Calculated properties

Na2MnIn2O6 (C2/m) by r²SCAN+U => electron effective mass mn* (density of states) 5.9 mₑ, effective DOS Nc (T = 300 K) 3.6e+20 cm^-3, splitting between the lowest CB and the next like-spin CB 0.15 eV, hole effective mass mh* 4.4 mₑ, valence-band density-of-states effective mass 5.8 mₑ, valence band effective density of states Nv at 300 K 3.5e+20 cm^-3
CaAgPuCl6 (P-31c) by r²SCAN+rVV10 => electron effective mass mn* (density of states) 18 mₑ, effective DOS Nc (T = 300 K) 1.9e+21 cm^-3, splitting between the lowest CB and the next like-spin CB 0.00 eV, exchange splitting between the conduction band minima of the two spin channels 1.61 eV, valence-band density-of-states effective mass 26 mₑ, valence band effective density of states Nv at 300 K 3.4e+21 cm^-3
Cl8 La2 Pb1 (C2/m, no. 12) by r²SCAN+rVV10 => electron effective mass mn* (density of states) 7.6 mₑ, effective DOS Nc (T = 300 K) 5.3e+20 cm^-3, spacing of the two lowest CBs 0.11 eV, hole effective mass mh* 1.6 mₑ, valence-band density-of-states effective mass 3.0 mₑ, valence band effective density of states Nv at 300 K 1.3e+20 cm^-3
Ag1 Cs1 P1 S3 (C2/m, no. 12) by r²SCAN+rVV10 => electron effective mass mn* (density of states) 0.97 mₑ, effective DOS Nc (T = 300 K) 2.4e+19 cm^-3, spacing of the two lowest CBs 0.69 eV, hole effective mass mh* 1.7 mₑ, valence-band density-of-states effective mass 2.3 mₑ, valence band effective density of states Nv at 300 K 8.7e+19 cm^-3
Pm1 Pr2 Rb3 S6 (C2/m, no. 12) by r²SCAN+rVV10 => electron effective mass mn* (density of states) 1.4 mₑ, effective DOS Nc (T = 300 K) 4e+19 cm^-3, spacing of the two lowest CBs 0.45 eV, hole effective mass mh* 1.0 mₑ, valence-band density-of-states effective mass 1.8 mₑ, valence band effective density of states Nv at 300 K 6.2e+19 cm^-3
K2Co(C2O4)2·6H2O (P2_1/c, no. 14) by r²SCAN+U+rVV10 => electron effective mass mn* (density of states) 6.6 mₑ, effective DOS Nc (T = 300 K) 4.2e+20 cm^-3, splitting between the lowest CB and the next like-spin CB 0.00 eV, exchange splitting between the conduction band minima of the two spin channels 0.01 eV, hole effective mass mh* 14 mₑ, valence-band density-of-states effective mass 11 mₑ
Cr4 Mg3 O24 P6 (P-1, no. 2) by r²SCAN+U => electron effective mass mn* (density of states) 6.6 mₑ, effective DOS Nc (T = 300 K) 4.3e+20 cm^-3, splitting between the lowest CB and the next like-spin CB 0.00 eV, hole effective mass mh* 7.5 mₑ, valence-band density-of-states effective mass 9.0 mₑ, valence band effective density of states Nv at 300 K 6.8e+20 cm^-3
Cd1 Cu2 Ge1 S1 Se3 (Cm, no. 8) by r2SCAN => electron effective mass mn* (density of states) 0.073 mₑ, effective DOS Nc (T = 300 K) 4.9e+17 cm^-3, spacing of the two lowest CBs 1.67 eV, hole effective mass mh* 0.75 mₑ, valence-band density-of-states effective mass 1.4 mₑ, valence band effective density of states Nv at 300 K 4.1e+19 cm^-3
elpasolite Cs2NaTbBr6 by r²SCAN+rVV10 => electron effective mass mn* (density of states) 3.7 mₑ, effective DOS Nc (T = 300 K) 1.8e+20 cm^-3, spacing of the two lowest CBs 0.00 eV, hole effective mass mh* 1.8 mₑ, valence-band density-of-states effective mass 7.0 mₑ, valence band effective density of states Nv at 300 K 4.6e+20 cm^-3
Cs2 K1 Lu1 Sb2 (Ibam, no. 72) by r²SCAN+rVV10 => electron effective mass mn* (density of states) 1.1 mₑ, effective DOS Nc (T = 300 K) 2.9e+19 cm^-3, spacing of the two lowest CBs 0.01 eV, hole effective mass mh* 1.2 mₑ, valence-band density-of-states effective mass 2.7 mₑ, valence band effective density of states Nv at 300 K 1.1e+20 cm^-3
Ce1 Mn2 O6 Sn1 (R3, no. 146) by r²SCAN+U => electron effective mass mn* (density of states) 44 mₑ, effective DOS Nc (T = 300 K) 7.4e+21 cm^-3, splitting between the lowest CB and the next like-spin CB 0.10 eV, exchange splitting between the conduction band minima of the two spin channels 0.03 eV, hole effective mass mh* 7.6 mₑ, valence-band density-of-states effective mass 8.6 mₑ
Fr1 I3 Mg1 (P6_3/mmc, no. 194) by r²SCAN+rVV10 => electron effective mass mn* (density of states) 0.73 mₑ, effective DOS Nc (T = 300 K) 1.6e+19 cm^-3, spacing of the two lowest CBs 0.52 eV, hole effective mass mh* 1.1 mₑ, valence-band density-of-states effective mass 1.0 mₑ, valence band effective density of states Nv at 300 K 2.6e+19 cm^-3
Fe2 O4 Sr1 (P2_1/c, no. 14) by r²SCAN+U => electron effective mass mn* (density of states) 22 mₑ, effective DOS Nc (T = 300 K) 2.6e+21 cm^-3, splitting between the lowest CB and the next like-spin CB 0.00 eV, hole effective mass mh* 12 mₑ, valence-band density-of-states effective mass 8.2 mₑ, valence band effective density of states Nv at 300 K 5.9e+20 cm^-3
Rb3Ac2ScS6 (C2/m) by r²SCAN+rVV10 => electron effective mass mn* (density of states) 1.1 mₑ, effective DOS Nc (T = 300 K) 2.9e+19 cm^-3, spacing of the two lowest CBs 0.31 eV, hole effective mass mh* 2.5 mₑ, valence-band density-of-states effective mass 3.8 mₑ, valence band effective density of states Nv at 300 K 1.9e+20 cm^-3
F7 Gd1 Zr1 (P2_1, no. 4) by r2SCAN => electron effective mass mn* (density of states) 31 mₑ, effective DOS Nc (T = 300 K) 4.3e+21 cm^-3, splitting between the lowest CB and the next like-spin CB 0.00 eV, valence-band density-of-states effective mass 21 mₑ, valence band effective density of states Nv at 300 K 2.4e+21 cm^-3, splitting between the top valence band and the next same-spin band 0.03 eV
KV2SbO8 (Pnma) by r2SCAN => electron effective mass mn* (density of states) 9.0 mₑ, effective DOS Nc (T = 300 K) 6.7e+20 cm^-3, spacing of the two lowest CBs 0.00 eV, hole effective mass mh* 5.7 mₑ, valence-band density-of-states effective mass 11 mₑ, valence band effective density of states Nv at 300 K 8.9e+20 cm^-3
Cr1 O8 P2 Y1 (P-3m1, no. 164) by r²SCAN+U => electron effective mass mn* (density of states) 11 mₑ, effective DOS Nc (T = 300 K) 9e+20 cm^-3, splitting between the lowest CB and the next like-spin CB 0.04 eV, hole effective mass mh* 6.8 mₑ, valence-band density-of-states effective mass 12 mₑ, valence band effective density of states Nv at 300 K 9.9e+20 cm^-3
As1 N1 Sr2 Zn1 (P2_1/m, no. 11) by r2SCAN => electron effective mass mn* (density of states) 2.3 mₑ, effective DOS Nc (T = 300 K) 8.7e+19 cm^-3, spacing of the two lowest CBs 0.00 eV, hole effective mass mh* 0.29 mₑ, valence-band density-of-states effective mass 0.64 mₑ, valence band effective density of states Nv at 300 K 1.3e+19 cm^-3
Al1 Ba4 O8 Sb1 (Cmmm, no. 65) by r2SCAN => electron effective mass mn* (density of states) 0.49 mₑ, effective DOS Nc (T = 300 K) 8.6e+18 cm^-3, spacing of the two lowest CBs 0.33 eV, hole effective mass mh* 1.8 mₑ, valence-band density-of-states effective mass 5.3 mₑ, valence band effective density of states Nv at 300 K 3.1e+20 cm^-3
Eu1 F6 Rh1 (Fm-3m, no. 225) by r2SCAN => electron effective mass mn* (density of states) 20 mₑ, effective DOS Nc (T = 300 K) 2.3e+21 cm^-3, splitting between the lowest CB and the next like-spin CB 2.31 eV, exchange splitting between the conduction band minima of the two spin channels 2.40 eV, hole effective mass mh* 13 mₑ, valence-band density-of-states effective mass 24 mₑ
C21H17N (P-1) by r²SCAN+rVV10 => electron effective mass mn* (density of states) 10 mₑ, effective DOS Nc (T = 300 K) 8e+20 cm^-3, spacing of the two lowest CBs 0.00 eV, hole effective mass mh* 36 mₑ, valence-band density-of-states effective mass 14 mₑ, valence band effective density of states Nv at 300 K 1.3e+21 cm^-3
ZnMnTi(PO4)3 (Cc) by r²SCAN+U => electron effective mass mn* (density of states) 2.9 mₑ, effective DOS Nc (T = 300 K) 1.3e+20 cm^-3, splitting between the lowest CB and the next like-spin CB 0.33 eV, exchange splitting between the conduction band minima of the two spin channels 0.98 eV, hole effective mass mh* 3.2 mₑ, valence-band density-of-states effective mass 2.2 mₑ
C5H5CuN3O5 (Pnma, no. 62) by r²SCAN+rVV10 => electron effective mass mn* (density of states) 19 mₑ, effective DOS Nc (T = 300 K) 2.1e+21 cm^-3, splitting between the lowest CB and the next like-spin CB 0.00 eV, hole effective mass mh* 31 mₑ, hole eff. mass (in-plane) 23 mₑ, valence-band density-of-states effective mass 16 mₑ
O7 Sc2 Ti2 (C2/m, no. 12) by r2SCAN => electron effective mass mn* (density of states) 7.2 mₑ, effective DOS Nc (T = 300 K) 4.9e+20 cm^-3, spacing of the two lowest CBs 0.08 eV, hole effective mass mh* 1.9 mₑ, valence-band density-of-states effective mass 3.8 mₑ, valence band effective density of states Nv at 300 K 1.9e+20 cm^-3